Calculated properties

compound & symmetry & case & functional & remark & HSE06 E_vac − E_VBM at the most stable surface [eV] & HSE06 electron affinity [eV] \\
\hline
CaTeO3 & Pmmn & (001) face & HSE06, as a correction to r2SCAN+rVV10 & the crystal distorts in a learned potential & 5.41 & 1.29 \\
ZnBeGe2N4 & Pc & (100) surface & HSE06, as a correction to r2SCAN+rVV10 & from the mean of two faces 0.6 eV apart & 6.74 & 2.72 \\